1. Ba6I3PSb2 in C2/m, #12: r2SCAN+rVV10 field gradient Vzz (Sb) 4.71 ×10²¹ V/m², field gradient's asymmetry (Sb) 0.00, quadrupole coupling size (Sb) 61.8 MHz, highest NQR line (Sb) 18.5 MHz, field gradient Vzz (P) 1.21 ×10²¹ V/m², field gradient's asymmetry (P) 0.01
2. Ac2Ta2O7Cl2 in C2/m: DFT (r2SCAN) field gradient Vzz (Cl) 2.71 ×10²¹ V/m², field gradient's asymmetry (Cl) 0.63, quadrupole coupling size (Cl) 5.35 MHz, highest NQR line (Cl) 2.85 MHz
3. AgLaSe3Sr in Cmcm, #63: r2SCAN+rVV10 field gradient Vzz (La) 3.02 ×10²¹ V/m², field gradient's asymmetry (La) 0.39, quadrupole coupling size (La) 15.0 MHz, highest NQR line (La) 3.17 MHz
4. Mn3RuTi4 in Pmmm, #47: DFT (r2SCAN) field gradient Vzz (Ru) -0.53 ×10²¹ V/m², field gradient's asymmetry (Ru) 0.61, quadrupole coupling size (Ru) 5.94 MHz, highest NQR line (Ru) 1.68 MHz
5. Ca2O6RhTa in P21/c, #14: DFT (r2SCAN) field gradient Vzz (Ta) -4.15 ×10²¹ V/m², field gradient's asymmetry (Ta) 0.27, quadrupole coupling size (Ta) 318 MHz, highest NQR line (Ta) 67.7 MHz
6. SnTe2 in P-3m1: r2SCAN+rVV10 field gradient Vzz (Sn) 0.90 ×10²¹ V/m², field gradient's asymmetry (Sn) 0.00, field gradient Vzz (Te) -3.00 ×10²¹ V/m², field gradient's asymmetry (Te) 0.00
7. Tl2U3O8(IO3)4 in P-1: DFT (r2SCAN) field gradient Vzz (Tl) -3.53 ×10²¹ V/m², field gradient's asymmetry (Tl) 0.58
8. MgZr2 in I4/mmm, #139: DFT (r2SCAN) field gradient Vzz (Mg) -1.61 ×10²¹ V/m², field gradient's asymmetry (Mg) 0.00, quadrupole coupling size (Mg) 7.76 MHz, highest NQR line (Mg) 2.33 MHz, field gradient Vzz (Zr) -2.03 ×10²¹ V/m², field gradient's asymmetry (Zr) 0.00
9. Ag2Cu3Pd4 in C2/m, #12: DFT (r2SCAN) field gradient Vzz (Ag) 2.18 ×10²¹ V/m², field gradient's asymmetry (Ag) 0.97
10. Cu3Ni in R-3m, #166: DFT (r2SCAN) field gradient Vzz (Ni) 1.08 ×10²¹ V/m², field gradient's asymmetry (Ni) 0.00, quadrupole coupling size (Ni) 4.23 MHz, highest NQR line (Ni) 2.11 MHz, field gradient Vzz (Cu) -1.01 ×10²¹ V/m², field gradient's asymmetry (Cu) 0.25
11. B2MoTa2 in P4/mbm, #127: DFT (r2SCAN) field gradient Vzz (Ta) -8.13 ×10²¹ V/m², field gradient's asymmetry (Ta) 0.50, quadrupole coupling size (Ta) 623 MHz, highest NQR line (Ta) 130 MHz, field gradient Vzz (Mo) 1.28 ×10²¹ V/m², field gradient's asymmetry (Mo) 0.00
12. B3Rh7 in P63mc, #186: DFT (r2SCAN) field gradient Vzz (B) -0.64 ×10²¹ V/m², field gradient's asymmetry (B) 0.03, quadrupole coupling size (B) 0.633 MHz, highest NQR line (B) 0.317 MHz
13. Sc2Re3Al in P63/mmc: DFT (r2SCAN) field gradient Vzz (Sc) -0.87 ×10²¹ V/m², field gradient's asymmetry (Sc) 0.00, quadrupole coupling size (Sc) 4.64 MHz, highest NQR line (Sc) 0.993 MHz, field gradient Vzz (Re) -24.8 ×10²¹ V/m², field gradient's asymmetry (Re) 0.89
14. nickel arsenic sulfide in Pmn21, #31: DFT (r2SCAN) field gradient Vzz (Ni) 1.65 ×10²¹ V/m², field gradient's asymmetry (Ni) 0.54, quadrupole coupling size (Ni) 6.45 MHz, highest NQR line (Ni) 3.38 MHz, field gradient Vzz (As) 19.4 ×10²¹ V/m², field gradient's asymmetry (As) 0.13
15. I6O18Rb2Ta in R-3, #148: DFT (r2SCAN) field gradient Vzz (Rb) 3.85 ×10²¹ V/m², field gradient's asymmetry (Rb) 0.00, quadrupole coupling size (Rb) 12.4 MHz, highest NQR line (Rb) 6.21 MHz, field gradient Vzz (Ta) 5.25 ×10²¹ V/m², field gradient's asymmetry (Ta) 0.00
16. Al3SnY2 in Pmm2, #25: DFT (r2SCAN) field gradient Vzz (Sn) -4.29 ×10²¹ V/m², field gradient's asymmetry (Sn) 0.16